Computed values

Compound  Symmetry  Functional  Remark  Result  experiment
rhombohedral FeVO₃  No. 148  HSE06 hybrid DFT  -  maximum magnetic moment on an individual atom 3.92 Bohr magnetons; magnetisation μ_0M 0.70 T; FM stabilisation energy against the most favourable competing order -152 meV per magnetic atom  FeVO3 (phase not stated): saturation moment per atom 0.03 μB (4.2 K, at 11 kG, weak net moment, vibrating coil magnetometer)
orthorhombic HfTi₃O₅  No. 44  r2SCAN+U  the magnetic order is undecided  maximum magnetic moment on an individual atom 0.72 Bohr magnetons; magnetisation μ_0M 0.06 T; magnitude of the spin polarisation P at the Fermi energy 26 %  -
trigonal FeCo₂Ni  No. 164  r2SCAN meta-GGA  -  maximum magnetic moment on an individual atom 3.01 Bohr magnetons; magnetisation μ_0M 1.92 T; magnitude of the spin polarisation P at the Fermi energy 66 %; FM stabilisation energy against the most favourable competing order 22 meV per magnetic atom  -
RbNaCoMnSe3  P212121  r2SCAN meta-GGA  -  maximum magnetic moment on an individual atom 4.07 Bohr magnetons; magnetisation μ_0M 0.00 T; FM stabilisation energy against the most favourable competing order -179 meV per magnetic atom  -
orthorhombic LaAuRuO₄  No. 26  r2SCAN+U  -  maximum magnetic moment on an individual atom 1.51 Bohr magnetons; magnetisation μ_0M 0.00 T; magnitude of the spin polarisation P at the Fermi energy 0.00 %; FM stabilisation energy against the most favourable competing order -95 meV per magnetic atom  -
rhombohedral NaSr₆Ni₃O₁₂  No. 155  r2SCAN meta-GGA  the magnetic order is undecided  maximum magnetic moment on an individual atom 1.89 Bohr magnetons; magnetisation μ_0M 0.12 T; FM stabilisation energy against the most favourable competing order -1 meV per magnetic atom  -
triclinic FePdSbO₅  No. 2  r2SCAN+U+rVV10  -  maximum magnetic moment on an individual atom 3.87 Bohr magnetons; magnetisation μ_0M 0.00 T; FM stabilisation energy against the most favourable competing order -11 meV per magnetic atom  -
tetragonal MnGeS₃  No. 81  r2SCAN+rVV10  -  maximum magnetic moment on an individual atom 4.10 Bohr magnetons; magnetisation μ_0M 0.00 T; FM stabilisation energy against the most favourable competing order -123 meV per magnetic atom  -
monoclinic CrMoF₇  No. 4  r2SCAN+U  -  maximum magnetic moment on an individual atom 2.38 Bohr magnetons; magnetisation μ_0M 0.00 T; FM stabilisation energy against the most favourable competing order -10 meV per magnetic atom  -
monoclinic Zn₂Ni₂O₅  No. 12  r2SCAN+U  the magnetic order is undecided  maximum magnetic moment on an individual atom 1.46 Bohr magnetons; magnetisation μ_0M 0.26 T; magnitude of the spin polarisation P at the Fermi energy 91 %; FM stabilisation energy against the most favourable competing order 0.0 meV per magnetic atom  -
cubic Mn₅Te₈  No. 216  r2SCAN meta-GGA  -  maximum magnetic moment on an individual atom 4.20 Bohr magnetons; magnetisation μ_0M 0.60 T; magnitude of the spin polarisation P at the Fermi energy 100 %; FM stabilisation energy against the most favourable competing order 25 meV per magnetic atom  -
Mg2WFe  P4/nmm  r2SCAN meta-GGA  -  maximum magnetic moment on an individual atom 2.96 Bohr magnetons; magnitude of the spin polarisation P at the Fermi energy 14 %  -